Calculated properties

B3N2P [Imm2], +3% shear strain between [001] and [100] | DFT-PBE | softest optical mode frequency at q = 0 (negative if unstable) 368.0 cm-1
SnGe3Si2P8 [Pm, monoclinic] | MACE-MPA-0 (machine-learned potential) | softest optical mode frequency at q = 0 (negative if unstable) -123.7 cm-1
spinel Sn3N4 [Fd-3m, cubic] | DFT-PBE | softest optical mode frequency at q = 0 (negative if unstable) 99.94 cm-1
high-temperature tetragonal NbPO5 | DFT-PBEsol | softest optical mode frequency at q = 0 (negative if unstable) 36.41 cm-1 | average electronic part of the relative permittivity 4.189 | mean long-wavelength refractive index 2.047 | refractive index difference ne − no -0.025
Ta2WRu [P4/mmm, tetragonal], +1.5% [110] uniaxial strain | PET-OMat-S (machine-learned potential) | softest optical mode frequency at q = 0 (negative if unstable) 98.41 cm-1
TiMoCoAl [Pmmm, orthorhombic], biaxially strained by -3% in the (010) plane | EAM (force field) (remark: doubtful: it relaxed to a cell whose proportions differ from the given one's by over 8%) | softest optical mode frequency at q = 0 (negative if unstable) 22.66 cm-1
MoN [P63mc, hexagonal] | vdW-DF | softest optical mode frequency at q = 0 (negative if unstable) 88.09 cm-1
ZrS2, ultrathin sheet | DFT (LDA) | softest optical mode frequency at q = 0 (negative if unstable) 165.8 cm-1
PtH4 [I41md, tetragonal], +2% biaxial strain in (001), no Poisson relaxation | PET-OMAD-S (machine-learned potential) | softest optical mode frequency at q = 0 (negative if unstable) -86.31 cm-1
4H-GeC | DFT-PBEsol | softest optical mode frequency at q = 0 (negative if unstable) 114.6 cm-1 | average electronic part of the relative permittivity 8.016 | mean long-wavelength refractive index 2.831 | refractive index difference ne − no 0.043
TaAl [P-6m2, hexagonal] | DFT-PBE | softest optical mode frequency at q = 0 (negative if unstable) 169.0 cm-1
RuMoN2 [R-3m] | DFT-PBE | softest optical mode frequency at q = 0 (negative if unstable) -189.1 cm-1
ordered Si0.5Ge0.5 [Pmma, orthorhombic], biaxially strained by -3% in the (010) plane | PET-OMAD-S (machine-learned potential) | softest optical mode frequency at q = 0 (negative if unstable) 87.45 cm-1
Ga2NP [P3m1] | DFT (LDA) | softest optical mode frequency at q = 0 (negative if unstable) 88.63 cm-1
ordered Sn0.5Ge0.5O2 [Cmmm, orthorhombic], under +5.4% shear between [001] and [010] | rigid-ion Morse (force field) | softest optical mode frequency at q = 0 (negative if unstable) 148.8 cm-1
BaMoP2O8 [P-3m1, trigonal] | PET-OMat-S (machine-learned potential) | softest optical mode frequency at q = 0 (negative if unstable) -47.63 cm-1
CeOSe [F-43m, cubic] | r2SCAN+D3(BJ) | softest optical mode frequency at q = 0 (negative if unstable) 77.26 cm-1
CaOsS3 [Pnma, orthorhombic] | MACE-MPA-0 (machine-learned potential) | softest optical mode frequency at q = 0 (negative if unstable) -48.09 cm-1
antifluorite K2Te | PET-MAD-S 1.6+D3(BJ) (machine-learned potential) | softest optical mode frequency at q = 0 (negative if unstable) 112.7 cm-1
InGa3AlP5 [R3m, rhombohedral], biaxially strained by +0.75% in the (0001) plane | DFT-PBEsol | softest optical mode frequency at q = 0 (negative if unstable) 46.98 cm-1
HgZnSSe [P3m1, trigonal] | PET-OMat-S (machine-learned potential) | softest optical mode frequency at q = 0 (negative if unstable) 36.97 cm-1
Sn3S2Te [P-3m1, trigonal], with the lattice vectors of Pb3S2Te | DFT-r2SCAN | softest optical mode frequency at q = 0 (negative if unstable) -112.0 cm-1
Co12ZnAl3 [P4/mmm] | PET-OMat-S (machine-learned potential) | softest optical mode frequency at q = 0 (negative if unstable) 73.01 cm-1
HfPtS4 [P2/m], +2% biaxial strain in the (100) plane | PET-OMAD-S+D3(BJ) (machine-learned potential) | softest optical mode frequency at q = 0 (negative if unstable) -69.17 cm-1
Hf4Tl3 [P6/mmm, hexagonal] | PET-OMat-S (machine-learned potential) | softest optical mode frequency at q = 0 (negative if unstable) 39.56 cm-1
2H delafossite CuInO2 | vdW-DF-cx | softest optical mode frequency at q = 0 (negative if unstable) 35.65 cm-1
K2Se [P63/mmc, hexagonal], at p = 0.5 GPa | PET-OMAD-S (machine-learned potential) | softest optical mode frequency at q = 0 (negative if unstable) 69.92 cm-1
ordered InCl0.75Br0.25 [P4/mmm, tetragonal] | PET-MAD-S 1.6 (machine-learned potential) | softest optical mode frequency at q = 0 (negative if unstable) -45.96 cm-1
MoPdGe [P-62m, hexagonal] | PET-OMAD-S (machine-learned potential) | softest optical mode frequency at q = 0 (negative if unstable) 116.4 cm-1
ScIn2GaO6 [R3, rhombohedral] | DFT-PBE | softest optical mode frequency at q = 0 (negative if unstable) 132.4 cm-1
ordered Ge0.25Si0.75 [P2/m, monoclinic], biaxially strained by +0.8% in the (001) plane | DFT-PBEsol | softest optical mode frequency at q = 0 (negative if unstable) 71.58 cm-1
GaAl2Sb3 [P3m1], at 4 GPa | DFT-PBEsol | softest optical mode frequency at q = 0 (negative if unstable) 38.28 cm-1